| crystal | space group | theory | theoretical band gap on the k-point mesh, which may exceed the true gap (0 if below 0.1 eV) [eV] |
|---|---|---|---|
| ZnMnPO<sub>5</sub> | C2/c, monoclinic | r²SCAN | 0.50 |
| K2Fe2O3 | I213 | PBE+U | 2.05 |